Simulation summary

At the r²SCAN level, BaMg2AuGa [No. 107] shows a reflectance at 450 nm of 63 %, a reflectance at 550 nm of 61 %, a reflectance at 633 nm of 66 % and a reflectance at 650 nm of 66 %.
At the r²SCAN level, Ba2AgIn [No. 123] shows a reflectance at 450 nm of 57 %, a reflectance at 550 nm of 53 %, a reflectance at 633 nm of 45 % and a reflectance at 650 nm of 45 %.
According to r²SCAN, Sc2MgIn5 [Amm2] has a reflectance at 450 nm of 56 %, a reflectance at 550 nm of 64 %, a reflectance at 633 nm of 66 % and a reflectance at 650 nm of 66 %.
According to r²SCAN, V6IrGa [Amm2] has a reflectance at 450 nm of 55 %, a reflectance at 550 nm of 57 %, a reflectance at 633 nm of 63 % and a reflectance at 650 nm of 64 %.
According to r²SCAN, Nb8Au [I4/mmm] has a reflectance at 450 nm of 56 %, a reflectance at 550 nm of 61 %, a reflectance at 633 nm of 65 % and a reflectance at 650 nm of 66 %.
At the r²SCAN level, MgPt6Sb [Fm-3m] shows a reflectance at 450 nm of 58 %, a reflectance at 550 nm of 59 %, a reflectance at 633 nm of 54 % and a reflectance at 650 nm of 53 %.
According to r²SCAN, CuPt-type PtAg has a reflectance at 450 nm of 51 %, a reflectance at 550 nm of 59 %, a reflectance at 633 nm of 65 % and a reflectance at 650 nm of 66 %.
According to r²SCAN, Ag5In2Ga2 [No. 12] has a reflectance at 450 nm of 74 %, a reflectance at 550 nm of 73 %, a reflectance at 633 nm of 72 % and a reflectance at 650 nm of 72 %.
At the r²SCAN level, Y6GaP2Se3 [No. 12] shows a reflectance at 450 nm of 27 %, a reflectance at 550 nm of 24 %, a reflectance at 633 nm of 30 % and a reflectance at 650 nm of 32 %.
According to r²SCAN, TiRuRhZn [No. 99] has a reflectance at 450 nm of 56 %, a reflectance at 550 nm of 53 %, a reflectance at 633 nm of 54 % and a reflectance at 650 nm of 54 %.
According to r²SCAN, V7Ru [No. 229] has a reflectance at 450 nm of 55 %, a reflectance at 550 nm of 58 %, a reflectance at 633 nm of 59 % and a reflectance at 650 nm of 59 %.
At the r²SCAN level, Ca3Zn4Ge4 [No. 71] shows a reflectance at 450 nm of 59 %, a reflectance at 550 nm of 55 %, a reflectance at 633 nm of 53 % and a reflectance at 650 nm of 52 %.
According to r²SCAN, WMoSi4 [P4/mmm] has a reflectance at 450 nm of 52 %, a reflectance at 550 nm of 46 %, a reflectance at 633 nm of 44 % and a reflectance at 650 nm of 44 %.
At the r²SCAN level, ScZr2Cu [I4/mmm] shows a reflectance at 450 nm of 55 %, a reflectance at 550 nm of 54 %, a reflectance at 633 nm of 59 % and a reflectance at 650 nm of 60 %.
At the r²SCAN level, MgNi2Sn2 [No. 59] shows a reflectance at 450 nm of 46 %, a reflectance at 550 nm of 49 %, a reflectance at 633 nm of 56 % and a reflectance at 650 nm of 58 %.
At the r²SCAN level, VRh2 [Pnma] shows a reflectance at 450 nm of 66 %, a reflectance at 550 nm of 64 %, a reflectance at 633 nm of 64 % and a reflectance at 650 nm of 64 %.
At the r2SCAN+rVV10 level, La2CoZnSb [No. 123] shows a reflectance at 450 nm of 48 %, a reflectance at 550 nm of 45 %, a reflectance at 633 nm of 48 % and a reflectance at 650 nm of 48 %.
According to r²SCAN, SrPd5Sn3 [Cmcm] has a reflectance at 450 nm of 52 %, a reflectance at 550 nm of 58 %, a reflectance at 633 nm of 60 % and a reflectance at 650 nm of 61 %.
At the r²SCAN level, Sc4NbRu5 [No. 123] shows a reflectance at 450 nm of 47 %, a reflectance at 550 nm of 48 %, a reflectance at 633 nm of 50 % and a reflectance at 650 nm of 52 %.
According to r²SCAN, Zr2CoH5 [No. 130] has a reflectance at 450 nm of 45 %, a reflectance at 550 nm of 51 %, a reflectance at 633 nm of 48 % and a reflectance at 650 nm of 48 %.
According to r²SCAN, Sr2In3Ge2 [No. 12] has a reflectance at 450 nm of 62 %, a reflectance at 550 nm of 62 %, a reflectance at 633 nm of 60 % and a reflectance at 650 nm of 60 %.
At the r²SCAN level, Ba3Mg3Ag8 [No. 71] shows a reflectance at 450 nm of 67 %, a reflectance at 550 nm of 68 %, a reflectance at 633 nm of 70 % and a reflectance at 650 nm of 70 %.
At the r²SCAN level, Ca3MgSn [No. 63] shows a reflectance at 450 nm of 54 %, a reflectance at 550 nm of 57 %, a reflectance at 633 nm of 55 % and a reflectance at 650 nm of 55 %.
At the r²SCAN level, Cr3AlC2 [No. 194] shows a reflectance at 450 nm of 44 %, a reflectance at 550 nm of 45 %, a reflectance at 633 nm of 47 % and a reflectance at 650 nm of 48 %.